First-principles data

At the r²SCAN with hybrid band edges level, amorphous HfO1.71N0.19 on an InGaAs2 substrate (remark: a learned potential made the glass; this method failed its lab check) shows an electron barrier of 2.69 eV and a hole barrier of 2.085 eV. According to r²SCAN with HSE06 band edges, CoSi on Ge(110) has an electron barrier of 0.66 eV and a hole barrier of 0.00 eV.